Computed values

formula  space group  theory  result
C<sub>18</sub>H<sub>14</sub>Cl<sub>2</sub>N<sub>2</sub>O<sub>2</sub>  P-1  r²SCAN with spin–orbit coupling  valence-band spin splitting Δ<sub>v</sub> 0.00 meV; valence-band spin-splitting strength α<sub>v</sub> 0.00 eV Å; spin splitting Δ<sub>CB</sub> 0.00 meV; linear spin-splitting coefficient of the conduction band 0.00 eV Å
ZrV<sub>2</sub>B<sub>2</sub>  I4/mmm  DFT (r2SCAN)  mean atomic volume 11.6 Å³/atom